DFT results

Formula; Space group; Case; Theory; Remark; Ionization energy [eV]; lab value
tetragonal In₂GaAs₃ (100) surface; I-4m2; 8.4-Å-thick slab; HSE; -; 5.26; -
tetragonal Na₄H₃F (110) surface; P4/mmm; 9.5-Å-thick slab; GGA-PBEsol; -; 4.25; -
monoclinic Sb₂SeTe₂; Pm; two-dimensional (2D) nanosheet, 2 layers thick; LDA; doubtful; 5.28; -
Zn2NCl; Pna21; (010) surface, 10.9 Å film; HSE; -; 7.02; -
CrMn₂O₆; -; two-dimensional (2D) nanosheet; GGA-PBE; -; 7.23; -
monoclinic MgBe₃O₄ (010) surface; Cm; 4.3-Å-thick slab; GGA-PBE; -; 5.74; -
monoclinic HfNbO₄ (001) surface; P2₁/c; 10.6-Å-thick slab; LDA; -; 4.10; -
HfO₂; -; thin (100)-oriented layer, thickness of about 9 Å, with substitution of the outermost Hf by Sn; HSE06@PBE; -; 6.74; -
diamond-cubic Ge (110) surface; Fd-3m; H-capped slab of thickness 10.1 Å; LDA; -; 4.44; -
SrHfO3; Pnma; (100) surface, 5.8 Å film; GGA-PBEsol; -; 4.97; -
monoclinic ordered PdTe₀.₅Se₁.₅ (100) surface; P2₁; 12.1-Å-thick slab; r²SCAN; -; 4.98; -
B1 AgCl (001) surface; -; 5.5-Å-thick slab; r²SCAN; -; 6.04; AgCl (Fm-3m): ionisation energy = 7.55 eV (UPS)
Cu2InAlO4; P-3m1; (10-10) surface, 13.3 Å film; HSE; -; 5.63; -
layered hexagonal AlN (10-10) surface; -; 11.4-Å-thick slab; MS2; -; 4.72; AlN (P63mc): ionisation energy = 9.5 eV (air-exposed epitaxial film, unchanged after sputter and anneal, synchrotron ARUPS)
trigonal Ga₂AlAs₂Sb (11-20) surface; P3m1; 4.2-Å-thick slab; GGA-PBEsol; -; 5.24; -
alpha-NaFeO2-type KBiS₂ (11-20) surface; -; 12.3-Å-thick slab; GGA-PBEsol; -; 4.49; -